DFT (r2SCAN) predicts that Sc<sub>8</sub>InS<sub>4</sub> (space group I4/m, tetragonal) has an interband imaginary permittivity ε″ at 3 eV of 9.4 and an interband imaginary permittivity ε″ at 5 eV of 5.6.
DFT (r2SCAN) gives RbY(SeO<sub>3</sub>)Cl<sub>2</sub> (space group P-1, triclinic) a linear pressure coefficient of E<sub>g</sub> of -72.5 meV/GPa, a calculated V(dE_g/dV) of 1.67 eV and a hydrostatic bulk modulus of 23.1 GPa.
DFT (r2SCAN) predicts that Sr<sub>3</sub>Ni<sub>2</sub>Cu<sub>2</sub>P<sub>4</sub> (space group P-3m1, trigonal) has a reflectance at 450 nm of 28 %, a reflectance at 550 nm of 37 %, a reflectance at 633 nm of 33 % and a reflectance at 650 nm of 35 %.
DFT (r2SCAN) gives YRh<sub>5</sub>Sn<sub>2</sub> (space group Immm, orthorhombic) a V/N of 18.1 A^3/atom.